Simulation summary

At the r2SCAN+rVV10 level, Ba$_{3}$Ca$_{3}$GaBi$_{2}$F (Amm2) shows a net spin moment of 0.00 μB/atom.
According to r2SCAN meta-GGA, CaFe3Ti4O12 (Im-3) has a formation energy from the elements of -2.73 eV per atom.
At the r2SCAN+U level, PbVO$_{4}$ (I4$_{1}$/a) shows a net spin moment of 0.00 μB/atom.
According to r2SCAN meta-GGA, MgCuGe (P4/nmm) has a net spin moment of 0.00 μB/atom.
At the r2SCAN+D4 level, YTeBr (Pmmn) shows a V/N of 35.2 Å^3/atom.
At the r2SCAN meta-GGA level, OsSbP (Pmn2$_{1}$) shows a formation energy from the elements of -0.28 eV per atom.
At the r2SCAN meta-GGA level, V$_{7}$O$_{3}$ (C2/m) shows a V/N of 11.0 Å^3/atom.
According to r2SCAN meta-GGA, V$_{2}$Fe$_{4}$AlSi (R$\bar{3}$m) (non-spin-polarized) has a V/N of 11.0 Å^3/atom.
At the DFT (PBE) level, Cs13Au4Bi3 (R3) shows a calculated smallest direct gap of 0.50 eV.
At the r2SCAN meta-GGA level, MgSnP$_{2}$ (Pna2$_{1}$) shows a formation energy from the elements of -0.41 eV per atom.
According to r2SCAN meta-GGA, LiMg2Zr4Cu (P4/mmm) has a V/N of 20.9 Å^3/atom.
At the r2SCAN0 level, RbCaAlF$_{6}$ (F$\bar{4}$3m) shows a calculated band gap of 10.86 eV.